Calculations on BaRuGaP [P4/nmm] with r2SCAN yield a perceptual lightness L* of 74, a redness (a*) of 1, a b* of 10 and a C* value in CIELAB color space of 11.

With r2SCAN, we obtain for Zr3NiIrAuAl3 [P-6] a perceptual lightness L* of 80, a redness (a*) of -4, a b* of 7 and a C* value in CIELAB color space of 8.

Calculations on Heusler LiRhGa2 with r2SCAN yield a perceptual lightness L* of 69, a redness (a*) of 6, a b* of -3 and a C* value in CIELAB color space of 7.

Calculations on BaAlAs2 [Immm] with r2SCAN+rVV10 yield a perceptual lightness L* of 60, a redness (a*) of 6, a b* of 0.00 and a C* value in CIELAB color space of 6.

Calculations on Heusler Ni2MnGe [Fm-3m] with r2SCAN yield a perceptual lightness L* of 73, a redness (a*) of -5, a b* of 9 and a C* value in CIELAB color space of 10.

Calculations on Ba2Au4AlSn3 [P-4m2] with r2SCAN yield a perceptual lightness L* of 79, a redness (a*) of -2, a b* of 5 and a C* value in CIELAB color space of 6.

With r2SCAN+rVV10, we obtain for Ba2SnGeN [P21/m] a perceptual lightness L* of 67, a redness (a*) of -4, a b* of 3 and a C* value in CIELAB color space of 5.

Calculations on TiNbV [P4/nmm] with r2SCAN yield a perceptual lightness L* of 79, a redness (a*) of 3, a b* of 3 and a C* value in CIELAB color space of 5.

Calculations on Zr5Hg3 [P4/mmm] with r2SCAN yield a perceptual lightness L* of 78, a redness (a*) of 0.00, a b* of 2 and a C* value in CIELAB color space of 2.

Calculations on Zr6ZnTe2 [P-62m] with r2SCAN yield a perceptual lightness L* of 78, a redness (a*) of 0.00, a b* of 6 and a C* value in CIELAB color space of 6.

Calculations on PtGe2 [P-1] with r2SCAN yield a perceptual lightness L* of 78, a redness (a*) of 1, a b* of 1 and a C* value in CIELAB color space of 1.

Calculations on TiCoRuZn [P4mm] with r2SCAN yield a perceptual lightness L* of 78, a redness (a*) of 1, a b* of -3 and a C* value in CIELAB color space of 3.

With r2SCAN, we obtain for Y2Ru5SiB2 [P4/mbm] a perceptual lightness L* of 70, a redness (a*) of 3, a b* of -1 and a C* value in CIELAB color space of 3.

Calculations on CaF2-type PtGa2 with r2SCAN yield a perceptual lightness L* of 89, a redness (a*) of -3, a b* of 32 and a C* value in CIELAB color space of 32.

Calculations on MgAg4Ga2 [I4/mmm] with r2SCAN yield a perceptual lightness L* of 92, a redness (a*) of -1, a b* of 0.00 and a C* value in CIELAB color space of 2.

With r2SCAN, we obtain for Hf2CuZn [Fm-3m] a perceptual lightness L* of 76, a redness (a*) of -2, a b* of 3 and a C* value in CIELAB color space of 3.

Calculations on LaYCuSi3 [Fmmm] with r2SCAN yield a perceptual lightness L* of 75, a redness (a*) of 3, a b* of 4 and a C* value in CIELAB color space of 5.

With r2SCAN, we obtain for Pt4Zn4Ga3 [Immm] a perceptual lightness L* of 76, a redness (a*) of 2, a b* of 2 and a C* value in CIELAB color space of 3.

Calculations on DyCuPb [P63mc] with r2SCAN yield a perceptual lightness L* of 80, a redness (a*) of 0.00, a b* of 7 and a C* value in CIELAB color space of 7.

Calculations on Ag2TeO4 [Fddd] with r2SCAN yield a perceptual lightness L* of 51, a redness (a*) of -3, a b* of 5 and a C* value in CIELAB color space of 6.

Calculations on La2NiPdC [P4/mmm] with r2SCAN yield a perceptual lightness L* of 78, a redness (a*) of -4, a b* of 7 and a C* value in CIELAB color space of 8.

With r2SCAN, we obtain for Y2BiWO8 [Cmmm] a perceptual lightness L* of 48, a redness (a*) of -5, a b* of 4 and a C* value in CIELAB color space of 7.

Calculations on Ni2Si [Cmcm] with r2SCAN yield a perceptual lightness L* of 79, a redness (a*) of 2, a b* of 9 and a C* value in CIELAB color space of 9.

Calculations on ω-Hf with r2SCAN yield a perceptual lightness L* of 78, a redness (a*) of -1, a b* of 0.00 and a C* value in CIELAB color space of 1.

Calculations on NiGaTe [R-3m] with r2SCAN+rVV10 yield a perceptual lightness L* of 71, a redness (a*) of 4, a b* of -2 and a C* value in CIELAB color space of 5.

With r2SCAN, we obtain for ZrIn [I41/amd] a perceptual lightness L* of 75, a redness (a*) of 4, a b* of 0.00 and a C* value in CIELAB color space of 4.

With r2SCAN, we obtain for Mg6RhIn2 [P-62m] a perceptual lightness L* of 87, a redness (a*) of 2, a b* of 1 and a C* value in CIELAB color space of 2.

Calculations on SrCu2Si2 [I4/mmm] with r2SCAN yield a perceptual lightness L* of 68, a redness (a*) of 2, a b* of 0.00 and a C* value in CIELAB color space of 2.

Calculations on MgZr2Pt2 [P4/mbm] with r2SCAN yield a perceptual lightness L* of 78, a redness (a*) of 1, a b* of 4 and a C* value in CIELAB color space of 5.

With r2SCAN, we obtain for YAg2Ga2 [P4/nmm] a perceptual lightness L* of 79, a redness (a*) of 3, a b* of 7 and a C* value in CIELAB color space of 8.

With r2SCAN, we obtain for CoPTe [Pmn21] a perceptual lightness L* of 77, a redness (a*) of 0.00, a b* of 0.00 and a C* value in CIELAB color space of 0.00.

With r2SCAN, we obtain for VCr5Ge2 [P-4m2] a perceptual lightness L* of 84, a redness (a*) of 0.00, a b* of 0.00 and a C* value in CIELAB color space of 0.00.